Calculated properties

Within r²SCAN+rVV10, Nb4O11Tl2 [C2/c, no. 15] is found to have a V/N of 13.7 Å^3/atom.

The (001) surface of B2SO6 [Ibam] was studied in r²SCAN+rVV10, where its IP equals 7.71 eV.

Within r²SCAN+rVV10, tantalum dioxyfluoride [Imma, no. 74] is found to have a formation energy per atom of -3.27 eV per atom.

La4Rh3 [I-43d, no. 220] was studied in r²SCAN+rVV10, where its magnetic moment equals 0.00 μ_B/atom.

Within r²SCAN+rVV10, germanium triphosphide [R-3m, no. 166] is found to have a bulk modulus B of 57 GPa.

Within r2SCAN meta-GGA, O in an interstitial position (O_i) in AlSb3Ti5 [P63/mcm, no. 193] is found to have an O binding energy (one added atom) of 2.27 eV, a partial atomic volume of a single added O atom of 15.4 Å³ and a M_tot(host cell + one O atom) − M_tot(host cell) of 0.00 μ_B.

Within DFT (PBEsol), L12 ytterbium trialuminide is found to have a magnetic moment of 0.00 μ_B/atom.

Al2GeSiTa2 [Amm2, no. 38] was studied in r2SCAN meta-GGA, where its bulk modulus B equals 159 GPa.